DFT results

Cd2P2Se6 [R-3, no. 148], species: O2, start: crystal / DFT (r2SCAN) / −ΔE_rxn for O2 uptake 5.63 eV per molecule / relative mass taken up as O2 in the first step 12.6 %
LiCuGa2Se4 [I-4, no. 82] / DFT (r2SCAN) / −ΔE_rxn for O2 uptake 4.63 eV per molecule / relative mass taken up as O2 in the first step 8.4 %
RuPS [P21/c, no. 14] / r²SCAN+rVV10 (remark: the crystal is unstable) / −ΔE_rxn for O2 uptake 5.40 eV per molecule
CsCuTe4 [P212121, no. 19] / r²SCAN+rVV10 (remark: the crystal is unstable) / −ΔE_rxn for O2 uptake 3.71 eV per molecule
Cs2AgVS4 [Fddd, no. 70] / r²SCAN+rVV10 / −ΔE_rxn for O2 uptake 4.60 eV per molecule / relative mass taken up as O2 in the first step 16.6 %
IrPS [Pca21, no. 29] / r²SCAN+rVV10 / −ΔE_rxn for O2 uptake 4.59 eV per molecule / relative mass taken up as O2 in the first step 15.7 %
BaCuSi2P3 [P21/m] / DFT (r2SCAN) (remark: the crystal is unstable) / −ΔE_rxn for O2 uptake 9.44 eV per molecule
RbInS2 [I4/mcm, no. 140] / r²SCAN+rVV10 (remark: the crystal is unstable) / −ΔE_rxn for O2 uptake 4.78 eV per molecule
Rb2PdSe4 [C2/m] / r²SCAN+rVV10 (remark: the crystal is unstable) / −ΔE_rxn for O2 uptake 3.46 eV per molecule
CsCd2Se3 [P1, no. 1] / r²SCAN+rVV10 (remark: the crystal is unstable) / −ΔE_rxn for O2 uptake 3.48 eV per molecule
KAsSe2 [Cc, no. 9] / r²SCAN+rVV10 / −ΔE_rxn for O2 uptake 3.97 eV per molecule / relative mass taken up as O2 in the first step 11.8 %
As8P8Te4 [P21/c] / DFT (r2SCAN) (remark: the crystal is unstable) / −ΔE_rxn for O2 uptake 5.98 eV per molecule
LiInS2 [Pm, no. 6] / DFT (r2SCAN) (remark: the crystal is unstable) / −ΔE_rxn for O2 uptake 4.70 eV per molecule
CaAl2Si2-type BaCd2As2 / r²SCAN+rVV10 / −ΔE_rxn for O2 uptake 5.79 eV per molecule / relative mass taken up as O2 in the first step 8.3 %
CsK2Au3Sb2 [R-3m, no. 166], species: O2, start: crystal / DFT (r2SCAN) / −ΔE_rxn for O2 uptake 5.18 eV per molecule / relative mass taken up as O2 in the first step 2.9 %
Tl2SnS3 [P21/m, no. 11] / r²SCAN+rVV10 / −ΔE_rxn for O2 uptake 4.21 eV per molecule / relative mass taken up as O2 in the first step 15.4 %
Tl3PS4 [P63] / DFT (r2SCAN) (remark: the crystal is unstable) / −ΔE_rxn for O2 uptake 4.85 eV per molecule
DyPt2Si [Pnma, no. 62], species: O2, start: crystal / DFT (PBE) / −ΔE_rxn for O2 uptake 8.59 eV per molecule / relative mass taken up as O2 in the first step 2.9 %
RbTlSe2 [I4/mcm] / r²SCAN+rVV10 / −ΔE_rxn for O2 uptake 3.14 eV per molecule / relative mass taken up as O2 in the first step 5.4 %
Cs2PtSe4 [C2/m, no. 12] / r²SCAN+rVV10 (remark: the crystal is unstable) / −ΔE_rxn for O2 uptake 3.71 eV per molecule
NaSnN [P63mc, no. 186] / DFT (r2SCAN) (remark: the crystal is unstable) / −ΔE_rxn for O2 uptake 7.81 eV per molecule
CuAu3S2 [C2/m, no. 12] / DFT (r2SCAN) (remark: the crystal is unstable) / −ΔE_rxn for O2 uptake 3.67 eV per molecule
IrPTe [P213] / DFT (r2SCAN) / −ΔE_rxn for O2 uptake 5.01 eV per molecule / relative mass taken up as O2 in the first step 8.6 %